Simulation summary

Q: What does r²SCAN, for the best-conducting or the mean polarisation give for Li3Pb4 in #123?
A: The lowest plasmon energy for the most conductive or the average polarisation is 4.10 eV.

Task: estimate the PBEsol, for the best-conducting or the mean polarisation result for NaCaCu2Sb4 in #99 (wavelength: 633, thickness: 10).
Answer: lowest plasmon energy for the most conductive or the average polarisation 2.65 eV

Task: estimate the r²SCAN, for the best-conducting or the mean polarisation result for Na3SrNiGe in #164.
Answer: lowest plasmon energy for the most conductive or the average polarisation 5.00 eV

Q: What does r²SCAN, for the best-conducting or the mean polarisation give for CaLuPd2 in #123?
A: The lowest plasmon energy for the most conductive or the average polarisation is 10.28 eV.

Task: estimate the r²SCAN, for the best-conducting or the mean polarisation result for Rb4Au3 in #220 (remark: above a zero of ε1 at 0.77 eV that is too damped to count).
Answer: lowest plasmon energy for the most conductive or the average polarisation 1.31 eV

Task: estimate the PBEsol, for the best-conducting or the mean polarisation result for Li3Ge in #225 (wavelength: 633, thickness: 10).
Answer: lowest plasmon energy for the most conductive or the average polarisation 2.17 eV

Q: What does PBEsol, for the best-conducting or the mean polarisation give for Na2AlO2 in #166 (wavelength: 633, thickness: 10)?
A: The lowest plasmon energy for the most conductive or the average polarisation is 2.70 eV and the threshold energy for interband transitions to give ε″ = 1 (most conductive or averaged polarisation) is 7.23 eV.

Q: What does r²SCAN, for the best-conducting or the mean polarisation give for DyS in Fm-3m?
A: The lowest plasmon energy for the most conductive or the average polarisation is 3.10 eV.

Task: estimate the r²SCAN, for the best-conducting or the mean polarisation result for Y4Pt3 in P4/mmm.
Answer: lowest plasmon energy for the most conductive or the average polarisation 11.27 eV

Task: estimate the PBEsol, for the best-conducting or the mean polarisation result for Li19Nb3Ru2Te6 in #99 (wavelength: 633, thickness: 10) (remark: above a zero of ε1 at 1.54 eV that is too damped to count).
Answer: lowest plasmon energy for the most conductive or the average polarisation 12.53 eV

Q: What does PBE, for the best-conducting or the mean polarisation give for Y2RuH2 in #139 (wavelength: 633, thickness: 10)?
A: The lowest plasmon energy for the most conductive or the average polarisation is 10.36 eV.

Task: estimate the PBEsol, for the best-conducting or the mean polarisation result for BaTl3Ge in I4mm (wavelength: 532, thickness: 10).
Answer: lowest plasmon energy for the most conductive or the average polarisation 9.56 eV

Task: estimate the r²SCAN, for the best-conducting or the mean polarisation result for Cu2GeTe3 in #44.
Answer: lowest plasmon energy for the most conductive or the average polarisation 16.23 eV

Q: What does r²SCAN, for the best-conducting or the mean polarisation give for FeSi-type PdGa (remark: above a zero of ε1 at 1.33 eV that is too damped to count)?
A: The lowest plasmon energy for the most conductive or the average polarisation is 13.76 eV.

Q: What does r²SCAN, for the best-conducting or the mean polarisation give for MgAu2Sn2 in P-4m2?
A: The lowest plasmon energy for the most conductive or the average polarisation is 8.26 eV.

Task: estimate the r²SCAN, for the best-conducting or the mean polarisation result for Na3MgPd2Cd4 in P4/mbm.
Answer: lowest plasmon energy for the most conductive or the average polarisation 7.63 eV

Q: What does PBEsol, for the best-conducting or the mean polarisation give for AgMoO3 in Pm-3m (wavelength: 633, thickness: 200)?
A: The lowest plasmon energy for the most conductive or the average polarisation is 1.78 eV.

Q: What does PBEsol, for the best-conducting or the mean polarisation give for MgPtGe in #216 (wavelength: 633, thickness: 10)?
A: The lowest plasmon energy for the most conductive or the average polarisation is 15.87 eV.

Task: estimate the r²SCAN+rVV10, for the best-conducting or the mean polarisation result for NdAgSb2 in #129 (wavelength: 633, thickness: 10) (remark: above a zero of ε1 at 1.83 eV that is too damped to count).
Answer: lowest plasmon energy for the most conductive or the average polarisation 14.29 eV

Task: estimate the r²SCAN+rVV10, for the best-conducting or the mean polarisation result for BaMgGeBi in #139.
Answer: lowest plasmon energy for the most conductive or the average polarisation 2.17 eV

Q: What does PBEsol, for the best-conducting or the mean polarisation give for CaMg2Si3 in #191 (wavelength: 250, thickness: 10)?
A: The lowest plasmon energy for the most conductive or the average polarisation is 13.84 eV.

Q: What does r²SCAN+rVV10, for the best-conducting or the mean polarisation give for NaC8 in #160?
A: The lowest plasmon energy for the most conductive or the average polarisation is 2.36 eV.

Task: estimate the r²SCAN, for the best-conducting or the mean polarisation result for BaIn2P in #129 (wavelength: 633, thickness: 10) (remark: above a zero of ε1 at 2.69 eV that is too damped to count).
Answer: lowest plasmon energy for the most conductive or the average polarisation 10.72 eV

Q: What does PBE, for the best-conducting or the mean polarisation give for PtAlSi in #216 (wavelength: 633, thickness: 10)?
A: The lowest plasmon energy for the most conductive or the average polarisation is 18.43 eV.

Q: What does PBEsol, for the best-conducting or the mean polarisation give for Li3Sn in #225 (wavelength: 555, thickness: 10)?
A: The lowest plasmon energy for the most conductive or the average polarisation is 1.99 eV.

Q: What does r²SCAN+rVV10, for the best-conducting or the mean polarisation give for CuTiS2 in R3m (remark: above a zero of ε1 at 1.21 eV that is too damped to count)?
A: The lowest plasmon energy for the most conductive or the average polarisation is 20.37 eV.

Task: estimate the r²SCAN, for the best-conducting or the mean polarisation result for Li2Lu5H2Te6 in #164 (wavelength: 633, thickness: 10) (remark: above a zero of ε1 at 0.79 eV that is too damped to count).
Answer: lowest plasmon energy for the most conductive or the average polarisation 16.72 eV

Q: What does r²SCAN, for the best-conducting or the mean polarisation give for SrZnN in #129?
A: The lowest plasmon energy for the most conductive or the average polarisation is 1.45 eV.

Task: estimate the r²SCAN, for the best-conducting or the mean polarisation result for CaTaN2 in #227.
Answer: lowest plasmon energy for the most conductive or the average polarisation 2.16 eV

Task: estimate the r²SCAN+rVV10, for the best-conducting or the mean polarisation result for La4GeBr5 in #12 (wavelength: 633, thickness: 10).
Answer: lowest plasmon energy for the most conductive or the average polarisation 9.90 eV

Q: What does r²SCAN, for the best-conducting or the mean polarisation give for YNi2Si2 in #139 (remark: above a zero of ε1 at 2.23 eV that is too damped to count)?
A: The lowest plasmon energy for the most conductive or the average polarisation is 16.80 eV.

Task: estimate the r²SCAN+rVV10, for the best-conducting or the mean polarisation result for Na2PdSn3 in #123.
Answer: lowest plasmon energy for the most conductive or the average polarisation 12.12 eV